- magnesium zinc oxide (Mg4ZnO5) in I4/m, #87: SevenNet-l3i5 (machine-learned potential) elastic constant C44 107.9 GPa, Poisson's ratio (Hill average) 0.248, longitudinal speed of sound in a polycrystal 8.103 km/s, transverse speed of sound in a polycrystal 4.692 km/s, elastic Debye temperature 725.4 K
- FePd intermetallic in P6_3/mmc, #194: SevenNet-0 (machine-learned potential) elastic constant C44 42.89 GPa, Poisson's ratio (Hill average) 0.337, longitudinal speed of sound in a polycrystal 4.470 km/s, transverse speed of sound in a polycrystal 2.215 km/s, elastic Debye temperature 307.2 K
- yttrium hafnium tin oxide (Y4Hf3SnO14) in R-3m, #166: MACE-MPA-0 (machine-learned potential) elastic constant C44 103.0 GPa, highest zone-centre vibration of the computed cell 768.6 cm⁻¹, Poisson's ratio (Hill average) 0.270, longitudinal speed of sound in a polycrystal 6.648 km/s, transverse speed of sound in a polycrystal 3.732 km/s, elastic Debye temperature 523.1 K
- titanium aluminum gallium oxide (TiAl2GaO6) in R3, #146: SevenNet-l3i5 (machine-learned potential) elastic constant C44 84.34 GPa, highest zone-centre vibration of the computed cell 666.1 cm⁻¹, energy of mixing from TiAl3O6 and TiGa3O6 in the R3 structure 7.020 meV/atom